We ran GFN1-xTB (tight binding) on Al3InP3As in Amm2, no. 38 and found that its volume per atom is 22.6 Å³/atom.

We ran r2SCAN+D3(BJ) on a Si substitutional on P (Si_P) (site 2 of 3) in ordered AlP0.75Sb0.25 in P1, no. 1 (1 in 12) (remark: doubtful) and found that its cell spin magnetic moment is 0.333 μ_B and its largest on-site spin moment is 0.034 μ_B.